{"formula": "Mg–Pd pair (neutral atoms, isolated)", "case": "lowest state found, referenced to the free atoms", "xc": "scalar-relativistic LDA", "remark": "not checked against measurements", "interaction energy (0.5 Å apart) [eV]": 1057.2, "interaction energy (0.6 Å apart) [eV]": 598.5, "interaction energy (0.7 Å apart) [eV]": 358.9, "interaction energy (0.8 Å apart) [eV]": 224.5, "interaction energy (0.9 Å apart) [eV]": 143.1, "interaction energy (1 Å apart) [eV]": 91.18}
{"formula": "Be–I pair (neutral atoms, isolated)", "case": "lowest state found, referenced to the free atoms", "xc": "scalar-relativistic PBE0", "remark": "not checked against measurements; the basis may hold a barely bound electron too tightly", "interaction energy (0.3 Å apart) [eV]": 1739.4}
{"formula": "an isolated pair of neutral He and Ge atoms", "case": "lowest electronic state found, relative to the separate atoms", "xc": "scalar-relativistic MP2", "remark": "not checked against measurements", "interaction energy (0.7 Å apart) [eV]": 54.35, "interaction energy (0.8 Å apart) [eV]": 33.00, "interaction energy (0.9 Å apart) [eV]": 20.27, "interaction energy (1 Å apart) [eV]": 12.66, "interaction energy (1.1 Å apart) [eV]": 8.061, "interaction energy (1.2 Å apart) [eV]": 5.253}
{"formula": "Cu–Se pair (neutral atoms, isolated)", "case": "lowest state found, referenced to the free atoms", "xc": "scalar-relativistic PBE0", "remark": "not checked against measurements", "interaction energy (0.6 Å apart) [eV]": 863.6, "interaction energy (0.7 Å apart) [eV]": 502.6, "interaction energy (0.8 Å apart) [eV]": 290.9, "interaction energy (0.9 Å apart) [eV]": 166.6, "interaction energy (1 Å apart) [eV]": 98.27, "interaction energy (1.1 Å apart) [eV]": 59.57}
{"formula": "Mo–La pair (neutral atoms, isolated)", "case": "lowest state found, referenced to the free atoms", "xc": "scalar-relativistic Hartree-Fock", "remark": "not checked against measurements", "interaction energy (0.8 Å apart) [eV]": 655.9, "interaction energy (0.9 Å apart) [eV]": 419.4, "interaction energy (1 Å apart) [eV]": 272.8, "interaction energy (1.1 Å apart) [eV]": 176.5, "interaction energy (1.2 Å apart) [eV]": 114.9, "interaction energy (1.3 Å apart) [eV]": 74.87}
{"formula": "Sc–La pair (neutral atoms, isolated)", "case": "lowest state found, referenced to the free atoms", "xc": "scalar-relativistic CCSD(T)", "remark": "not checked against measurements", "interaction energy (0.9 Å apart) [eV]": 263.1, "interaction energy (1 Å apart) [eV]": 175.0, "interaction energy (1.1 Å apart) [eV]": 115.0, "interaction energy (1.2 Å apart) [eV]": 77.58, "interaction energy (1.6 Å apart) [eV]": 16.18, "interaction energy (1.8 Å apart) [eV]": 6.404}
{"formula": "Na–Nb pair (neutral atoms, isolated)", "case": "lowest state found, referenced to the free atoms", "xc": "scalar-relativistic LDA", "remark": "not checked against measurements", "interaction energy (0.5 Å apart) [eV]": 917.4, "interaction energy (0.6 Å apart) [eV]": 507.2, "interaction energy (0.7 Å apart) [eV]": 292.9, "interaction energy (0.8 Å apart) [eV]": 180.6, "interaction energy (0.9 Å apart) [eV]": 118.1, "interaction energy (1 Å apart) [eV]": 79.87}
{"formula": "Au–Tl pair (neutral atoms, isolated)", "case": "lowest state found, referenced to the free atoms", "xc": "scalar-relativistic r2SCAN", "remark": "not checked against measurements; lacks spin-orbit coupling, which matters here", "interaction energy (2 Å apart) [eV]": 1.775, "interaction energy (2.2 Å apart) [eV]": -1.556, "interaction energy (2.4 Å apart) [eV]": -2.798}
{"formula": "He–In pair (neutral atoms, isolated)", "case": "lowest state found, referenced to the free atoms", "xc": "scalar-relativistic Hartree-Fock", "remark": "not checked against measurements", "interaction energy (1.3 Å apart) [eV]": 7.159, "interaction energy (1.4 Å apart) [eV]": 4.981, "interaction energy (1.5 Å apart) [eV]": 3.537, "interaction energy (1.6 Å apart) [eV]": 2.559, "interaction energy (1.8 Å apart) [eV]": 1.404, "interaction energy (2 Å apart) [eV]": 0.802}
{"formula": "an isolated pair of neutral In and Tl atoms", "case": "lowest electronic state found, relative to the separate atoms", "xc": "scalar-relativistic r2SCAN", "remark": "not checked against measurements", "interaction energy (0.9 Å apart) [eV]": 527.7, "interaction energy (1 Å apart) [eV]": 337.1, "interaction energy (1.1 Å apart) [eV]": 220.3}
{"formula": "an isolated pair of neutral La and Hf atoms", "case": "lowest electronic state found, relative to the separate atoms", "xc": "scalar-relativistic LDA", "remark": "not checked against measurements", "interaction energy (0.9 Å apart) [eV]": 466.7, "interaction energy (1 Å apart) [eV]": 292.8}
{"formula": "Si–Fe pair (neutral atoms, isolated)", "case": "lowest state found, referenced to the free atoms", "xc": "scalar-relativistic CCSD(T)", "remark": "not checked against measurements", "interaction energy (0.2 Å apart) [eV]": 7000.9, "interaction energy (0.25 Å apart) [eV]": 4478.9, "interaction energy (0.3 Å apart) [eV]": 2936.5, "interaction energy (0.35 Å apart) [eV]": 1981.1, "interaction energy (0.4 Å apart) [eV]": 1385.3, "interaction energy (0.45 Å apart) [eV]": 999.4}
{"formula": "Rb–In pair (neutral atoms, isolated)", "case": "lowest state found, referenced to the free atoms", "xc": "scalar-relativistic LDA", "remark": "not checked against measurements", "interaction energy (0.3 Å apart) [eV]": 10716.3, "interaction energy (0.35 Å apart) [eV]": 7310.3, "interaction energy (0.4 Å apart) [eV]": 5141.3, "interaction energy (0.45 Å apart) [eV]": 3623.1, "interaction energy (0.5 Å apart) [eV]": 2633.8, "interaction energy (0.6 Å apart) [eV]": 1505.9}
{"formula": "Zn–Se pair (neutral atoms, isolated)", "case": "lowest state found, referenced to the free atoms", "xc": "scalar-relativistic PBE0", "remark": "not checked against measurements", "interaction energy (0.6 Å apart) [eV]": 898.5, "interaction energy (0.7 Å apart) [eV]": 527.4, "interaction energy (0.8 Å apart) [eV]": 297.3, "interaction energy (0.9 Å apart) [eV]": 171.3, "interaction energy (1 Å apart) [eV]": 102.6, "interaction energy (1.1 Å apart) [eV]": 63.18}
{"formula": "Cr–Nb pair (neutral atoms, isolated)", "case": "lowest state found, referenced to the free atoms", "xc": "scalar-relativistic CCSD(T)", "remark": "not checked against measurements", "interaction energy (0.35 Å apart) [eV]": 4470.1, "interaction energy (0.4 Å apart) [eV]": 3101.7, "interaction energy (0.45 Å apart) [eV]": 2228.1, "interaction energy (0.5 Å apart) [eV]": 1633.1, "interaction energy (0.6 Å apart) [eV]": 921.8, "interaction energy (0.7 Å apart) [eV]": 526.5}
{"formula": "H–Ne pair (neutral atoms, isolated)", "case": "lowest state found, referenced to the free atoms", "xc": "scalar-relativistic MP2", "remark": "not checked against measurements", "interaction energy (2 Å apart) [eV]": 0.168, "interaction energy (2.2 Å apart) [eV]": 0.083, "interaction energy (2.4 Å apart) [eV]": 0.039}
{"formula": "Co–I pair (neutral atoms, isolated)", "case": "lowest state found, referenced to the free atoms", "xc": "scalar-relativistic r2SCAN", "remark": "not checked against measurements", "interaction energy (0.7 Å apart) [eV]": 665.3, "interaction energy (0.8 Å apart) [eV]": 409.5, "interaction energy (0.9 Å apart) [eV]": 255.1}
{"formula": "In–Ta pair (neutral atoms, isolated)", "case": "lowest state found, referenced to the free atoms", "xc": "scalar-relativistic CCSD(T)", "remark": "not checked against measurements; lacks spin-orbit coupling, which matters here", "interaction energy (1.8 Å apart) [eV]": 9.595, "interaction energy (2 Å apart) [eV]": 3.384, "interaction energy (2.2 Å apart) [eV]": 0.620, "interaction energy (2.4 Å apart) [eV]": -0.830, "interaction energy (2.6 Å apart) [eV]": -1.461}
{"formula": "Ag–Pb pair (neutral atoms, isolated)", "case": "lowest state found, referenced to the free atoms", "xc": "scalar-relativistic Hartree-Fock", "remark": "not checked against measurements", "interaction energy (0.9 Å apart) [eV]": 521.1, "interaction energy (1 Å apart) [eV]": 333.3, "interaction energy (1.1 Å apart) [eV]": 218.4}
{"formula": "B–In pair (neutral atoms, isolated)", "case": "lowest state found, referenced to the free atoms", "xc": "scalar-relativistic Hartree-Fock", "remark": "not checked against measurements", "interaction energy (1.5 Å apart) [eV]": 6.148, "interaction energy (1.6 Å apart) [eV]": 3.621, "interaction energy (1.8 Å apart) [eV]": 0.747, "interaction energy (2 Å apart) [eV]": -0.380}
{"formula": "Ar–Y pair (neutral atoms, isolated)", "case": "lowest state found, referenced to the free atoms", "xc": "scalar-relativistic CCSD(T)", "remark": "not checked against measurements", "interaction energy (1.4 Å apart) [eV]": 32.75, "interaction energy (1.5 Å apart) [eV]": 23.21, "interaction energy (1.6 Å apart) [eV]": 16.43, "interaction energy (1.8 Å apart) [eV]": 8.149, "interaction energy (2 Å apart) [eV]": 3.996, "interaction energy (2.2 Å apart) [eV]": 2.054}
{"formula": "isolated neutral S–S atom pair", "case": "lowest state found, referenced to the free atoms", "xc": "scalar-relativistic MP2", "remark": "not checked against measurements", "interaction energy (0.15 Å apart) [eV]": 9260.4, "interaction energy (0.2 Å apart) [eV]": 5340.9, "interaction energy (0.25 Å apart) [eV]": 3357.1, "interaction energy (0.3 Å apart) [eV]": 2279.2, "interaction energy (0.35 Å apart) [eV]": 1658.3, "interaction energy (0.4 Å apart) [eV]": 1205.0}
{"formula": "Ga–Pt pair (neutral atoms, isolated)", "case": "lowest state found, referenced to the free atoms", "xc": "scalar-relativistic Hartree-Fock", "remark": "not checked against measurements; lacks spin-orbit coupling, which matters here", "interaction energy (1.6 Å apart) [eV]": 10.21, "interaction energy (1.8 Å apart) [eV]": 2.578, "interaction energy (2 Å apart) [eV]": -0.254}
{"formula": "Ti–Sr pair (neutral atoms, isolated)", "case": "lowest state found, referenced to the free atoms", "xc": "scalar-relativistic PBE0", "remark": "not checked against measurements", "interaction energy (0.6 Å apart) [eV]": 836.1, "interaction energy (0.7 Å apart) [eV]": 511.6, "interaction energy (0.8 Å apart) [eV]": 319.0, "interaction energy (0.9 Å apart) [eV]": 200.2, "interaction energy (1 Å apart) [eV]": 129.5, "interaction energy (1.1 Å apart) [eV]": 84.90}